Calculated properties

Within optB88-vdW on rev-vdW-DF2 geometries, an ordered monolayer of the phosphonic acid C7H9O3P (R-PO(OH)2 → RPO3H* + ½ H2, R = benzyl) on uncoated NiAl(110) substrate (4.33 molecules per nm², 2 per cell) (remark: this kind of calculation missed its lab check; such changes were mostly too negative; noisy by about 0.05 eV) is found to have a work function change upon coating of -1.65 eV. Within r²SCAN, Hf diffusion along the Si-terminated 3C-SiC(111)/Cu(111) coincidence interface (matched at 13:9 surface cells, rotated by 13.9°, SiC strained by -1.4% and -1.4%) (remark: this method missed its lab check; an idealized interface) is found to have a relative stability of substitutional Hf (energy above the lowest-energy Hf state there) of 0.00 eV and an energy of the Hf–vacancy pair on the Cu lattice sites above the Hf ground-state configuration there of 0.69 eV. Within LAK on r2SCAN geometries, an In atom (bonded to 5 O; 3.83 Å from the defect) at an O vacancy (charge +2; the missing O was bonded to 3 In and 1 Ga; nearest metals Ga at 2.0 Å, In at 2.3 Å, In at 2.7 Å, In at 2.8 Å and In at 3.1 Å) in amorphous In-Ga oxide (In:Ga = 3:1) (remark: such values missed their lab check, which had only other elements; a learned potential made the glass) is found to have a ¹¹⁵In quadrupolar coupling constant C_Q of -266 MHz. an extra B atom in amorphous TiN (mean over cells, at the highest saddle of the easiest endless path) was studied in r²SCAN (remark: a learned potential made the glass), where its nearest-neighbour distance of B equals 1.40 angstrom and its number of nearest neighbors of B equals 5.5. the reaction Si₂H₆* → 2 SiH₃* on Si-terminated tetragonal WSi₂(112) precovered with 16.9 F per nm² (1.24 nm² cell) was studied in optB88-vdW//rev-vdW-DF2 (remark: not checked against measurements; the surface itself rearranges; the layer rearranges into a lower form than its reference; the layer rearranges into a higher form than its reference, and a lower one may exist; the layer has a lower arrangement that the search missed; may include a further rebuilding of the surface), where its surface reaction energy ΔE, each adsorbate in its own cell equals 0.80 eV. vacancy-compensated Sc-doped Pca2₁ HfO₂, Sc on 6.25% of cation sites and vacancies on 1.56% of O sites ((111) film at +3% biaxial strain, one quasi-random Hf30Sc2O63 cell, uniform polarization reversal with oxygen crossing the cation planes, through Pbcm) was studied in r2SCAN+rVV10, where its cell volume per cation at the saddle point equals 33.74 Å^3 and its calculated band-gap energy (at the transition state) equals 3.85 eV. the aqueous-phase reaction between SiF₃(NHBH₂) and HF forming BH₂(NH₂) and SiF₄ (undissociated molecules at 1 mol/L in pure water, no explicit solvent) was studied in PBE0-D3(BJ)/SMD//B3LYP-D4 (remark: checked against only a few measurements; the continuum hydrates HF too weakly), where its change in Gibbs energy on reaction at 25 °C equals -64.9 kJ mol⁻¹. Within binary-encounter-Bethe (BEB) theory on G0W0 levels//ωB97X-D3(BJ), gaseous TiF2(NMe2)2 (name: bis(dimethylamido)difluorotitanium) (remark: not checked against measurements) is found to have a total electron-impact ionization cross section at 70 eV of 22.2 Å², a total electron-impact ionization cross section at 100 eV of 22.2 Å², a total electron-impact ionization cross section at 200 eV of 18.4 Å², a total electron-impact ionization cross section at 500 eV of 11.2 Å² and a total electron-impact ionization cross section at 1000 eV of 6.89 Å². Ti on the Ce site in ceria (cerium dioxide) was studied in r²SCAN (remark: this charge state isn't settled), where its Bader charge of the Ti atom in charge state +4 equals 2.31 e. Within r²SCAN, SiC (space group F-43m) (under a constant hydrostatic pressure of 4 GPa, in tension along [100], other stresses relaxed, stress and strain counted from the hydrostatic state) is found to have a lowest phonon frequency at 30% tensile strain (small-supercell wavevectors, translational modes excluded, negative if imaginary) of 5.70 THz. The reaction Si-O + H2S → Si-SH + H-O of one molecule with one Si-O bond in Si₃₀C₁₀O₅₅H₃₀ model of organosilicate glass (SiCOH) with a methyl-to-silicon ratio of 1:3 (at one 1.62 Å bond picked as typical, with the attacked Si bonded to 4 O, and the leaving O to 2 Si at an angle of 136° to the bond, with the molecule beside it, before it reacts) was studied in r2SCAN+rVV10 (remark: the glass is a bond-switching model), where its partial charge of the attacked silicon from Bader analysis equals 3.27 e, its partial charge (Bader) on the leaving O equals -1.63 e, its atoms-in-molecules (AIM) net charge of the molecule's sulfur equals 0.06 e and its QTAIM charge of the transferred H atom equals -0.01 e. a bilayer of GaSe-type Ga2SSe (S-Ga-Ga-Se from the bottom) on GaS in AbbA BccB stacking (sites lettered from the bottom, anions in capitals, strained to a common lattice) was studied in optB86b-vdW (remark: not checked against measurements; sensitive to the choice of valence shells), where its vertical distance between the nearest atomic planes of adjacent layers equals 3.111 angstrom. Cu at an interstitial site neighboring Sn on the Hf site in baddeleyite-type hafnia (charge +3, atom: O with 1 Cu at 1.83 Å, 2 Hf at 2.18 to 2.20 Å and 1 Sn at 2.29 Å, 1.8 Å from the defect) was studied in r2SCAN ΔSCF (remark: such values missed their lab check; less sure, as charge may have moved towards the hole), where its O 1s binding energy shift with respect to the corresponding site in the pristine bulk equals 1.40 eV, its O 1s BE shift referenced to the mean over O sites in the pristine host equals 1.16 eV and its final-state term of the O 1s CLS (referenced to the equivalent site in the defect-free bulk) equals -0.62 eV. Within B3LYP-D4/C-PCM with 12 explicit outer waters, [Au(C₃H₄N₂)₂(H₂O)₂]3+ in water (square planar, singlet, ligand bound by 2 ring N, protonated at ring N ×2; ligand, in any protonation state: imidazole) is found to have a mean coordination bond length ⟨Au–N(ring)⟩ of 1.994 angstrom, a mean gold–oxygen distance for inner-sphere water ligands of 2.022 angstrom, a H-bond count with outer waters (solute as donor) of 6 and a H-bond count with outer waters (solute as acceptor) of 0.00. Within r2SCAN + Landauer transport, Mg at the Σ11 (332)[1-10] symmetric tilt grain boundary in fcc Al (substituting for Al, 0.89 solute atoms per nm²) (remark: this method missed its lab check on pure metals' clean boundaries; may not be converged) is found to have a Δγ_GB (specific resistance change from the clean GB) of -0.002 fΩ m², a specific resistance of 0.365 fΩ m², a mean electron reflection probability of 33.6 % and a G/A (Landauer) of 0.9222 ×10¹⁵ S/m². Within r2SCAN on r2SCAN+rVV10 geometries, a Cl atom (in Cl5W; bonded to W, and to Zr of the surface; one of 2 alike) of reacted WCl6 (split into Cl5W (on O and Zr) and Cl (on Zr)) on clean m-ZrO₂(1̄11) (coverage 0.75 per nm²) (remark: other products may be lower) is found to have a Bader charge on Cl in the ground state of -0.52 e and a highest minus lowest initial-state Cl 2p3/2 core-level shift (CLS) among like atoms of 0.08 eV. zinc- and tungsten-doped TiO₂ anatase (1 Zn and 1 W in place of titanium in 16 formula units) (lowest arrangement found, stress-free, space group Pmm2, the ideal anatase cell's axes a ≤ b) was studied in LDA (remark: not checked against measurements; includes local shifts around the defects), where its average polar displacement of Ti along a equals 0.000 angstrom, its average polar shift of Ti in the b direction equals 0.000 angstrom, its average c-axis polar displacement of titanium atoms equals 0.007 angstrom and its ionic polarisation using formal charges equals 1.8 μC/cm². a free-standing (001) slab of monoclinic (P21/c) Hf₀.₅Zr₀.₅O₂ with 6 cation layers (Hf and Zr in alternate planes, 2×1 cell, bare, doped with 1 Si for Hf per 53 Å² cell, dopants in the middle layers) was studied in r2SCAN+rVV10 (remark: not checked against measurements), where its mean change on doping in the bond vectors of cation layer 1, counted from the face with the higher vacuum level before doping equals 0.23 angstrom, its mean change on doping in the bond vectors of cation layer 2, counted from the face with the higher vacuum level before doping equals 0.40 angstrom, its mean change on doping in the bond vectors of cation layer 3, counted from the face with the higher vacuum level before doping equals 0.46 angstrom, its mean change on doping in the bond vectors of cation layer 4, counted from the face with the higher vacuum level before doping equals 0.19 angstrom, its mean change on doping in the bond vectors of cation layer 5, counted from the face with the higher vacuum level before doping equals 0.10 angstrom and its mean change on doping in the bond vectors of cation layer 6, counted from the face with the higher vacuum level before doping equals 0.07 angstrom. Migration of the Ti_Al–V_Al pair in cubic aluminum arsenide (path: the lowest for long-range travel, charge -2) was studied in HSE06 (remark: not checked against measurements), where its migration barrier E_m equals 1.68 eV, its migration volume (positive if pressure raises the barrier) equals -4.0 Å^3, its dE_m/dε for in-plane biaxial strain, (001) plane (ε > 0 in tension, min. over orientations) equals -16 meV/%, its highest slope of migration energy vs. tensile biaxial strain in the (001) plane among hop orientations equals 91 meV/%, its lowest (signed) strain coefficient of the migration energy among orientations, under uniaxial tension along [110] equals -24 meV/% and its upper limit over orientations of the slope of hopping barrier versus tensile strain, uniaxial loading along [110] equals 68 meV/%. A Zn atom (with a share of the trapped electrons; neighbours O at 1.89, 1.98 and 2.27 Å; nearest metal Ga at 2.33 Å; 1.76 Å from the defect) at an O vacancy with one H 3.9 Å away (charge -1; as H on metal; the missing O was bonded to 2 In and 1 Zn; the metals nearest to the vacant site are Ga at 1.1 Å, Zn at 1.8 Å, Zn at 2.0 Å, In at 3.3 Å and Zn at 3.4 Å) in amorphous mixed oxide of indium, gallium and zinc in the atomic proportions 3:1:1 was studied in LAK ΔSCF on r2SCAN geometries (remark: not checked against measurements; a learned potential made the glass; it may ionize in a larger cell; metals trap two of the electrons, and in HSE06 such forms are almost never as stable as charge +1; without the cell's charged background, about 0.2 eV higher per unit of positive charge), where its Zn 2p chemical shift in binding energy, referenced to the average of all Zn sites in the defect-free film equals -0.16 eV. the reaction TiI₄* + SiI₃* → TiI₃* + SiI₄* on Si-terminated TiSi(210) (axes b < c < a) was studied in harmonic transition-state theory on optB88-vdW//rev-vdW-DF2 (remark: the same calculation in rev-vdW-DF2 missed its lab check on barriers; an adsorbate has partly split; further bonds break past the saddle), where its 200 °C forward rate constant per site at unit coverages, log10(k/s⁻¹) equals 7.1, its 300 °C forward rate constant per site at unit coverages, log10(k/s⁻¹) equals 8.1, its 400 °C forward rate constant per site at unit coverages, log10(k/s⁻¹) equals 8.8 and its log10 k_b (s⁻¹ per site, unit coverages) at 300 °C equals 8.9. Within r2SCAN ΔSCF on r2SCAN+rVV10 geometries, a C atom (in C4O4W; bonded to O and W, and to 3 W of the surface; one of 2 alike) of the adsorbed product of the step W(CO)5* → W(CO)4* + CO* (earlier: W(CO)6 dissociates at its bond to CO) on clean W(110) (coverage 0.88 per nm²) (remark: its lab check passed, but had no case like this; the product may have lower forms) is found to have an E_B(C 1s) (E_F = 0, calibrated to one experimental line) of 284.30 eV. Within HSE06, interstitial hydrogen in amorphous tin zinc oxide (Sn:Zn = 1:1) (155-atom sample no. 6, Fermi level at the conduction band minimum, against ½H2) (remark: a learned potential made the glass; not checked against measurements) is found to have a defect formation energy at the lowest-energy site, q = +1 of -1.23 eV and a ΔE_f(q = -1) at the lowest-energy site, with q = -1 limited to the hydride of 1.00 eV. CHCHN(ads) on the mixed Ni–Si termination of NiSi(010) (unit cell edges b < a < c) was studied in r2SCAN+rVV10//rev-vdW-DF2 (remark: the same calculation in rev-vdW-DF2 missed its lab check), where its reaction energy to form it from the gases CH₄, NH₃ and H₂ equals 2.24 eV. The 24 In atoms in amorphous mixed oxide of indium, gallium and zinc in the atomic proportions 2:3:1 (defect-free, quenched sample 3) was studied in r²SCAN (remark: such values missed their lab check, which had only other elements; a learned potential made the glass), where its site-averaged absolute value of C_Q for ¹¹⁵In (all In sites) equals 205 MHz, its mean absolute ¹¹⁵In quadrupolar coupling constant C_Q over the 3 sites coordinated by 5 O atoms equals 298 MHz and its mean absolute ¹¹⁵In quadrupolar coupling constant C_Q over the 19 sites coordinated by 6 O atoms equals 180 MHz. Within RPBE ΔSCF on r2SCAN+rVV10 geometries, a C atom (bonded to H and C, and to 3 Mo of the surface; one of 2 alike) of intact adsorbed C2H2 on bare Mo(110) (coverage 0.89 per nm²) (remark: not checked against measurements) is found to have a vacuum-referenced C 1s binding-energy shift ΔE_b (adsorbate-free work function φ added) from C attached to H and C in gaseous C₂H₂ of -3.23 eV. Pca2₁ Hf₀.₅Zr₀.₅O₂ with Ge on 6.25% and Ti on 6.25% of the cation sites (stress-free, one quasi-random Hf14Zr14Ge2Ti2O64 cell, uniform polarization reversal through the tetragonal structure) was studied in r2SCAN+rVV10 (remark: not checked against measurements), where its energy barrier for polarization reversal equals 26.1 meV per formula unit, its relative energy of the reversed state (initial state = 0, dopants not redistributed) equals 9.3 meV per formula unit and its switched charge density along c divided by two (P_s) equals 42.3 μC/cm². Within harmonic transition-state theory on optB88-vdW//rev-vdW-DF2, the reaction Ru(cymene)(chd)* → Ru(cyclo[C(CH(CH2)(CH3))CHCHC(CH3)CHCH])(chd)* + H* on Ru(10-15) precovered with 11.8 H per nm² (1.69 nm² cell, chd: 1,3-cyclohexadiene, cymene: p-cymene) (remark: the same calculation in rev-vdW-DF2 missed its lab check on clean surfaces' barriers; the barrier may be far too high, as the path may not begin at the reactant's lowest pose; may be too fast, as any rise to the separated fragments isn't counted) is found to have a log10(reaction probability per collision from the gas) at 300 °C, site blocking by the layer ignored of 0.0. Within RPBE on rescaled r2SCAN geometries, the bound P–vacancy pair, with the vacancy on the Si site, in cubic CoSi (cobalt monosilicide) (space group #198) (P next to 7 Co and 6 Si) (remark: not checked against measurements) is found to have a vacancy trapping energy of interstitial phosphorus neglecting zero-point energy (positive when trapping is favorable) of 7.27 eV and an E_b(P–vacancy) for interstitial P (positive = bound, incl. r²SCAN ZPE) of 7.28 eV. Within rev-vdW-DF2, the band of the Hf-O stretch of OH bonded to Hf (mixed with the motion of the slab's own bonds; Hf-O stretch of O bonded to Hf and Si; 2 modes per cell) at the reacting site after the step O-Hf(C5H5)2Cl* + H2O → O-Hf(C5H5)2(OH)* + HCl (earlier: HfCp2Cl2 binds at O-H and loses Cl as HCl) on SiO₂(101) (α-cristobalite, 4.9 single silanols/nm²) (1.6 nm² cell) (remark: such values missed their lab check in r2SCAN+rVV10; the product may have lower forms; less sure, as it couples to atoms that were held) is found to have a harmonic vibrational frequency (intensity-weighted average) of 540 cm⁻¹. Within optB86b-vdW, a MoS₂-WS₂-MoS₂ sandwich structure with AbA-CaC-AcA stacking order from bottom to top (sites lettered from the bottom, anions in capitals, strained to a common lattice) (remark: not checked against measurements; this method probably binds layers somewhat too strongly) is found to have an interlayer binding energy E_b per interface of 25.15 meV/Å^2. 5 MoO₂Cl₂ + 11 Si₂Cl₆ + 10 H₂ → Mo₅Si₃ + 19 SiCl₄ + 10 H₂O (Mo₅Si₃ solid, all other species gaseous) was studied in rev-vdW-DF2 (remark: this method missed its lab check, putting depositions too far uphill), where its ΔE_elec of reaction equals -8.88 eV, its Gibbs free energy of reaction at 200 °C and 1 bar partial pressure of each gas equals -8.74 eV, its Gibbs free energy of reaction at 300 °C and 1 bar partial pressure of each gas equals -8.99 eV and its Gibbs free energy of reaction at 400 °C and 1 bar partial pressure of each gas equals -9.20 eV.